PBEsol run on W₂Ru₇Co [P3m1, trigonal], +2.25% shear strain between [1-100] and [0001] finished: electronic density of states near the Fermi level (within about 0.2 eV) = 0.896 states/eV per atom, spin polarization P close to the Fermi level = -2.66 %, maximum site-projected spin moment = 0.494 Bohr magnetons, strain energy E_s = 3.311 meV per atom, shear stress τ = 3.466 GPa
PBEsol run on LaCuPb [P6₃mc, hexagonal], -1.5% biaxial strain in the (10-10) plane finished: electronic density of states near the Fermi level (within about 0.2 eV) = 0.184 states/eV per atom, strain energy E_s = 4.060 meV per atom, average in-plane stress (σ_xx + σ_yy)/2 (tensile > 0) = -1.812 GPa
LDA run on Ca₂MgHgAs₄ [I-4m2, tetragonal] finished: electronic density of states near the Fermi level (within about 0.2 eV) = 0.189 states/eV per atom
LDA run on PtPd3Ge4 [Pm], +2.25% shear strain between [100] and [010] finished: electronic density of states near the Fermi level (within about 0.2 eV) = 0.272 states/eV per atom
PBEsol+SOC run on rock-salt InP [Fm-3m] finished: electronic density of states near the Fermi level (within about 0.2 eV) = 0.542 states/eV per atom, average v_F = 7.371 10⁵ m/s
mBEEF run on Zn₂Pd₆B [Fm-3m, cubic], on the lattice of Mg2Pd6B finished: electronic density of states near the Fermi level (within about 0.2 eV) = 0.443 states/eV per atom
PBEsol run on MnPtCo4 [Cmmm] finished: electronic density of states near the Fermi level (within about 0.2 eV) = 0.912 states/eV per atom, spin polarization P close to the Fermi level = -20.96 %, maximum site-projected spin moment = 3.108 Bohr magnetons
optB86b-vdW run on VMo₅N₃ [P3m1, trigonal] finished: electronic density of states near the Fermi level (within about 0.2 eV) = 0.636 states/eV per atom
r²SCAN-L run on ZrNb2Pt [Ama2], at 6 GPa finished: electronic density of states near the Fermi level (within about 0.2 eV) = 0.658 states/eV per atom
HSEsol+SOC run on Lu₃C₂ [P-3m1, trigonal] finished: electronic density of states near the Fermi level (within about 0.2 eV) = 0.252 states/eV per atom
r2SCAN run on Sc₄SiGe₃ [Cm, monoclinic] finished: electronic density of states near the Fermi level (within about 0.2 eV) = 0.468 states/eV per atom, isotropic shear modulus μ (Hill approximation) = 67.66 GPa, isotropic Young's modulus in the Voigt–Reuss–Hill (VRH) scheme = 165.5 GPa, Poisson's ratio from the Hill-averaged bulk and shear moduli = 0.223, polycrystalline longitudinal sound velocity = 6.355 km/s, speed of sound (shear waves, polycrystal) = 3.794 km/s
LDA run on MnRu2Li [Fm-3m] (remark: not the ground state) finished: electronic density of states near the Fermi level (within about 0.2 eV) = 1.065 states/eV per atom, average v_F = 2.603 10⁵ m/s, maximum site-projected spin moment = 0.000 Bohr magnetons
rMS-RPBEl run on Cd₄GeTe₅ [R-3m, rhombohedral] finished: electronic density of states near the Fermi level (within about 0.2 eV) = 0.293 states/eV per atom
OFR2 run on TiTaSTe₃ [P3m1, trigonal] finished: electronic density of states near the Fermi level (within about 0.2 eV) = 0.664 states/eV per atom
r2SCAN run on Ti₅VSn₂O₂ [Amm2, orthorhombic], at 9 GPa finished: electronic density of states near the Fermi level (within about 0.2 eV) = 0.623 states/eV per atom
r2SCAN run on Ag₇Al [Fmmm, orthorhombic] finished: electronic density of states near the Fermi level (within about 0.2 eV) = 0.271 states/eV per atom
HSE06 run on MnFe₄Co₂Pt [I4/mmm, tetragonal] finished: electronic density of states near the Fermi level (within about 0.2 eV) = 0.325 states/eV per atom, spin polarization P close to the Fermi level = -24.40 %, maximum site-projected spin moment = 3.501 Bohr magnetons
HSE06 run on LaIrFeB₂ [I-4m2, tetragonal] finished: electronic density of states near the Fermi level (within about 0.2 eV) = 0.195 states/eV per atom
r2SCAN run on FePt2Cd [P4/mmm] finished: electronic density of states near the Fermi level (within about 0.2 eV) = 0.534 states/eV per atom, average v_F = 4.978 10⁵ m/s, spin polarization P close to the Fermi level = -62.88 %, maximum site-projected spin moment = 3.496 Bohr magnetons
r2SCAN run on Sn₄ZnTe₅ [I4/mmm, tetragonal] finished: electronic density of states near the Fermi level (within about 0.2 eV) = 0.086 states/eV per atom
optB88-vdW run on MgHg₂Te₃ [P-3m1, trigonal] finished: electronic density of states near the Fermi level (within about 0.2 eV) = 0.556 states/eV per atom
r2SCAN run on WIr2Co [Ama2] finished: electronic density of states near the Fermi level (within about 0.2 eV) = 0.459 states/eV per atom, spin polarization P close to the Fermi level = 0.62 %, isotropic shear modulus μ (Hill approximation) = 171.7 GPa, isotropic Young's modulus in the Voigt–Reuss–Hill (VRH) scheme = 438.0 GPa, maximum site-projected spin moment = 1.423 Bohr magnetons, relative energy E_rel (reference: Amm2 structure) = 10.60 meV per atom
PBEsol run on LaPd2Zn2 [I4/mmm] finished: electronic density of states near the Fermi level (within about 0.2 eV) = 0.466 states/eV per atom
r2SCAN run on rutile VO₂ [P4₂/mnm, tetragonal] finished: electronic density of states near the Fermi level (within about 0.2 eV) = 0.458 states/eV per atom, spin polarization P close to the Fermi level = 100 %, maximum site-projected spin moment = 1.118 Bohr magnetons
HSE06 run on Co₂MnPd [P4/nmm, tetragonal] finished: electronic density of states near the Fermi level (within about 0.2 eV) = 0.305 states/eV per atom, spin polarization P close to the Fermi level = -40.29 %, maximum site-projected spin moment = 3.469 Bohr magnetons
r2SCAN run on Pb₂Si₂CGe₃ [Cmm2, orthorhombic], on the lattice of Sn2Si2CGe3 finished: electronic density of states near the Fermi level (within about 0.2 eV) = 0.221 states/eV per atom
vdW-DF2 run on PtPd₃Ni₂Si₃ [Amm2, orthorhombic], +1.5% biaxial strain in the (001) plane finished: electronic density of states near the Fermi level (within about 0.2 eV) = 0.251 states/eV per atom
SG4 run on Co₄PtAl₅ [P4/mmm, tetragonal], +1.6% biaxial strain in the (001) plane, other dimensions held finished: electronic density of states near the Fermi level (within about 0.2 eV) = 0.430 states/eV per atom, strain energy E_s = 7.881 meV per atom, average in-plane stress (σ_xx + σ_yy)/2 (tensile > 0) = 6.495 GPa
r2SCAN run on MoW₂Ge [Ama2, orthorhombic], on the lattice of MoCr2Ge finished: electronic density of states near the Fermi level (within about 0.2 eV) = 0.370 states/eV per atom
HISS run on Au₃Cu [Pmmn, orthorhombic] finished: electronic density of states near the Fermi level (within about 0.2 eV) = 0.237 states/eV per atom
optB88-vdW run on RuIrCo [P3m1], at 4 GPa finished: electronic density of states near the Fermi level (within about 0.2 eV) = 1.087 states/eV per atom, spin polarization P close to the Fermi level = 2.71 %, maximum site-projected spin moment = 1.373 Bohr magnetons
r2SCAN run on Ga₄BAs₄Sb [R3m, rhombohedral] finished: electronic density of states near the Fermi level (within about 0.2 eV) = 0.043 states/eV per atom